First-principles data

Compound & Space group & System & measured & Method & Remark & Result \\
\hline
CaCr2O4 & Cmcm & ion: Cu, by: interstitial, directions: 1 & - & HSE06 (on a learned potential's structures, which DFT didn't relax again where its forces were small, with any size correction from that potential's own relaxations, and in HSE06's lattice) & - & HSE06 diffusion barrier for interstitial copper along the most favourable path 2.08 eV \\
Au2SiS3 & P-1 & - & - & r2SCAN+rVV10 & - & incompressibility 17 GPa \\
domeykite (tricopper arsenide) & - & - & - & r²SCAN & - & shear modulus G 42 GPa; Young's modulus 112 GPa \\
AcWN3 & R3c & - & - & HSE & - & V/N 13.4 A^3/atom \\
LaGd5Al6O18 & P21/m & - & - & HSE & - & calculated bandgap energy 6.47 eV \\
(010)-oriented PaNi surface & Cmcm & spin polarization neglected & - & r²SCAN & - & surface energy γ 1.51 J/m² \\
Zr16Al4C13S7 & P3m1 & - & - & r²SCAN & - & density ρ 5.49 g/cm3; energy relative to the most stable decomposition products 38 meV atom⁻¹; cohesive energy per atom 6.82 eV per atom; total density of states (TDOS) at E_F 0.23 per eV per atom \\
NaPd7 & P6_3/mmc & - & - & r²SCAN & - & incompressibility 149 GPa \\
Li8Sr3Ca3Si4N12 & P1 & - & - & HSE & - & calculated bandgap energy 3.88 eV \\
CaV2O6 (calcium metavanadate) & C2/m & - & - & r²SCAN & - & density ρ 3.10 g/cm3; energy relative to the most stable decomposition products -11 meV atom⁻¹; cohesive energy per atom 5.98 eV per atom \\
K2Ba5Mg4Mn8As12 & I4/mmm & - & - & r2SCAN+rVV10 & - & V/N 23.9 A^3/atom \\
ZnHfZrN3 & R3m & - & - & r²SCAN & - & V/N 12.1 A^3/atom \\
LiCa6LaTi8O24 & Pm & - & - & PBE0 & - & calculated E_gap with SO coupling 4.74 eV; density ρ 4.28 g/cm3; energy relative to the most stable decomposition products 12 meV atom⁻¹ \\
Sm(CN2)Cl & P2_1/m & - & - & r²SCAN & - & density ρ 5.04 g/cm3; energy relative to the most stable decomposition products -24 meV atom⁻¹ \\
Zn3SnO2F6 & P2/m & - & - & r2SCAN+rVV10 & - & incompressibility 135 GPa \\
HfZr2 & P6/mmm & - & - & r²SCAN & - & ΔH_f -0.03 eV per atom \\
Fe11Si5 & Pm-3m & - & - & r²SCAN & - & V/N 10.6 A^3/atom \\
Mg38TeSe31S6 & P-6 & - & - & r²SCAN & - & magnetic moment 0.00 Bohr magnetons per atom \\
(010)-oriented CaSnTe2 surface & Cmcm & - & - & r2SCAN+rVV10 & - & ionization potential 4.25 eV \\
Bi2Se2S & R-3m & - & - & rev-vdW-DF2 & - & magnetic moment 0.00 Bohr magnetons per atom \\
MgHgIn4Se8 & P-4 & neutral V_In center, In-rich growth conditions & - & r2SCAN+rVV10 & - & E_f 3.72 eV \\
MoTe3O12 & P21 & (001) surface & - & r2SCAN+rVV10 & - & semilocal IP 9.66 eV; E_vac − E_CBM (semilocal DFT) 7.43 eV \\
CaCl2 (calcium chloride) & Pa-3 & (100) face & - & r2SCAN+rVV10 & perhaps lowered by a distortion & surface energy γ 0.41 J/m² \\
BeSiP2 & I-42d & - & - & r2SCAN+rVV10 & - & incompressibility 101 GPa \\
(110)-oriented gallium antimonide-I surface & - & - & electron affinity 4.06 eV (single crystal, (110) face, photoelectric threshold minus gap), ionisation energy 4.76 eV (single crystal, (110) face, photoelectric threshold) & r2SCAN+rVV10 & - & E_vac − E_CBM (semilocal DFT) 3.87 eV; semilocal IP 4.60 eV \\
IrB (iridium monoboride) & Cmcm & - & - & GGA-PBEsol & - & ΔH_f -0.21 eV per atom \\
La3Lu2Al3O12 & Ia-3d & face: (0 0 1) & - & r²SCAN & - & γ_(001) for the most stable termination 1.28 J/m² \\
LaAg35 & P-6m2 & dilute La solute & - & r²SCAN & - & solute-vacancy binding energy 0.42 eV \\
Mg2Sc7InTiTe14Se2 & R3m & Cu_i center & - & r2SCAN+rVV10 & - & net cell magnetic moment change ΔM for one added Cu atom 0.94 Bohr magnetons \\
(0001)-oriented Zr5C3S2 surface & R-3m & - & - & r²SCAN & - & surface energy γ 1.66 J/m² \\
tetragonal cuprous sulfide & - & H_i center & - & r2SCAN, against HSE06's band edges & - & position of the defect's donor level below E_CBM 0.87 eV; acceptor level above the VBM 1.36 eV; deepest defect transition level, from the nearer of the VBM and CBM 0.86 eV; E_f(H_i⁺, E_F = E_VBM) 0.88 eV \\
LaGa2 & P6/mmm & - & - & revTPSS & - & magnetic moment 0.00 Bohr magnetons per atom \\